Calculated properties

scalar-relativistic r²SCAN predicts that an isolated C⁰–I⁰ atom pair (lowest electronic state found, positive when I carries the partial positive charge) has a dipole moment at R = 0.5 Å of 2.81 D, a dipole moment at R = 0.6 Å of 1.58 D, a dipole moment at R = 0.7 Å of -2.17 D, a dipole moment at R = 0.8 Å of -1.80 D, a dipole moment at R = 0.9 Å of -0.83 D and a dipole moment at R = 1 Å of -0.47 D.
HSE06 on r²SCAN geometries gives an O atom (bonded to 1 In, 1 Ga and 2 Zn; 3.11 Å from the defect) at interstitial H (charge -1; as a hydroxyl; nearest metals Ga at 2.2 Å, Zn at 2.4 Å, Ga at 2.4 Å, In at 2.9 Å and Ga at 3.0 Å) in a-InGaZnO4 (remark: such values missed their lab check; a learned potential made the glass; metals trap two of the electrons, and in HSE06 such forms are almost never as stable as charge +1; includes a lasting rearrangement of the glass; the sign means little, as η is near 1) an oxygen-17 quadrupolar coupling C_Q of -2.66 MHz.